DFT results

Q: What does r2SCAN give for Cl substituting for Si at the coincidence interface of tetragonal MoSi2(110) with β-Si3N4(0001) (most stable site, one solute atom per 0.53 nm², matched at 3:1 surface cells, rotated by 29.9°, Si3N4 strained by 3.1% and 2.8%) (remark: an idealized interface, with no sites tried inside the Si3N4)?
A: The minimum Cl-Mo distance from the solute is 2.53 Å, the minimum Cl-Si distance from the solute is 2.87 Å, the minimum Cl-N distance from the solute is 2.95 Å, the Bader charge of the Cl solute is -0.63 e and the Voronoi polyhedral volume of the Cl solute atom is 17.8 Å³.

Q: What does B2GP-PLYP-D3(BJ)//ωB97X-D3(BJ) give for the gas-phase dissociative ionization e⁻ + HfCl2(OMe)2 → HfCl2(OMe)⁺ + OCH3 + 2 e⁻ (remark: not checked against measurements)?
A: The reaction threshold energy from thermochemistry at 0 K is 12.43 eV.

Task: estimate the HSE06 result for an O vacancy with 2 N in place of 2 O beside it near the interface of amorphous HfO₂ on amorphous InGaZn₄O₇ (0.6 Å into the amorphous InGaZn4O7 from interface 1) (remark: one site in one model; a metastable level; the glass itself may hold the carrier; a nearby site is lower; a lower state of another sort isn't counted; the defect moves or rebonds away from this site; includes a wider rearrangement of the stack; an unsure charge correction; this method missed its lab check).
Answer: +3/+2 trap level above the valence band edge of amorphous InGaZn₄O₇ 0.67 eV

Task: estimate the HSE06 on r2SCAN+rVV10 geometries result for a free-standing (100) film of 4 cation layers cut from tetragonal (P42/nmc) HfO2 (indexed on a 3.6 × 3.6 × 5.2 Å cell, bare) (remark: not checked against measurements; the film left that phase as it relaxed, and what it became depends on the search).
Answer: surface excess energy per unit area relative to the parent crystal, averaged over both sides 1.113 J/m^2, relative energy ΔE referenced to monoclinic P21/c bulk 793.4 meV per cation and absolute difference in E_vac between the top and bottom surfaces 0.00 eV

Q: What does ωB97M-V//PBE0-D3(BJ) give for the gas-phase reaction Rh(EtCp)(cod) + NH3 → Rh(NH2)(cod) + EtCpH (cod: 1,5-cyclooctadiene) (remark: not checked against measurements)?
A: The ΔH_298K for the reaction is 216.2 kJ mol⁻¹, the ΔG (298 K, 1 bar) is 200 kJ mol⁻¹, the ΔG (500 K, 1 bar) is 188 kJ mol⁻¹ and the ΔG (700 K, 1 bar) is 175 kJ mol⁻¹.

Q: What does RPBE on rescaled r2SCAN geometries give for an additional O atom in a-Ta₃₆Si₁₄N₅₀ (in one cell, at the highest saddle of the easiest endless path, with nearby atoms Si 1.80, Si 1.86, Ta 2.11, Ta 2.17 Å away, without zero-point energy) (remark: not checked against measurements; for H in metallic glasses such barriers are mostly above the measured ones; a learned potential made the glass)?
A: The permeability activation energy EΦ per atom referenced to ³O₂(g) is -0.96 eV and the activation energy of the diffusion coefficient is 2.77 eV.

Task: estimate the r2SCAN+rVV10 result for the reaction Hf-O + H2 → Hf-H + H-O of one molecule with one Hf-O bond in amorphous-phase HfSiO₄ (at one 2.1 Å bond picked for a low transition state, with the attacked Hf bonded to 5 O, and the leaving O to 3 Hf at angles of 97° and 108° to the bond, in the product) (remark: a learned potential made the glass; the attacked bond doesn't fully break).
Answer: Hf(attacked)–O(leaving) distance 2.37 Å, distance from the molecule-derived attacking H to the attacked Hf site 1.86 Å, distance between the attacking H of the molecule and the transferred H 2.11 Å and O···H distance (leaving atom to transferred atom) 0.97 Å

Q: What does r2SCAN give for Zn diffusion along the Σ5 (210)[001] symmetric tilt grain boundary in fcc Cu (remark: this method missed its lab check)?
A: The ΔE for moving the solute from its most stable bulk Cu site to the segregation site (negative = downhill) is -0.16 eV.

Q: What does DD-r2SCAN give for the Os(Si) defect in α-quartz SiO₂ (net spin 3 μB at charge -1 and 2 μB at charge -2, in a metastable form at charge -1) (remark: one vibration describes it poorly; such values missed their lab check)?
A: The Huang–Rhys S of the final charge state -1 after a vertical transition at the geometry of charge state -2 is 110, the effective mode energy in charge state -1, one-dimensional -1/-2 configuration coordinate is 30 meV, the Huang–Rhys S of the final charge state -2 after a vertical transition at the geometry of charge state -1 is 23, the effective mode energy in charge state -2, one-dimensional -1/-2 configuration coordinate is 29 meV and the 0 K emission peak width (FWHM) for capture of a VBM hole by the -2 charge state is 0.53 eV.

Task: estimate the a mean-field microkinetic model on r2SCAN+rVV10//rev-vdW-DF2 (worse than guessing on published processes) result for thermal ALD of Rh on Rh(211) from [RhCl(CO)2]2, then H2 (doses: 10 Pa for 2 s then 100 Pa for 10 s, with 5 s purges) (remark: this model missed its lab check; every site acts as a step edge in the model; the model has no sink for the precursor's carbon, so any that stays limits growth; the slab's lower magnetic state isn't used; self-limited growth).
Answer: net growth per cycle (GPC) of Rh at 100 °C 7.1 atoms/nm² and net growth per cycle (GPC) of Rh at 200 °C 4.5 atoms/nm²

Q: What does PBEsol ΔSCF on r2SCAN+rVV10 geometries give for an O atom (bonded to C and Hf, and to Mo of the surface; one of 3 alike) of intact adsorbed Hf(OMe)4 on bare Mo(110) (coverage 0.89 per nm²) (remark: not checked against measurements)?
A: The core-level O 1s binding-energy shift (relative to O bonded to C and Hf in gaseous Hf(OMe)4, after adding the adsorbate-free surface's work function) is -0.57 eV.

Task: estimate the r2SCAN result for polar orthorhombic (Pca21) ZrO2 with Ti on 6.25% of the cation sites ((111) film at +1% biaxial strain, one quasi-random Zr30Ti2O64 cell, uniform polarization reversal with the polar and spacer layers swapping roles) (remark: not checked against measurements).
Answer: energy barrier to polarisation reversal, ΔEb 27.6 meV per formula unit, total energy change on polarization reversal with the dopant configuration frozen 0.0 meV per formula unit and spontaneous polarisation along c, taken as half the switched charge 44.6 μC/cm²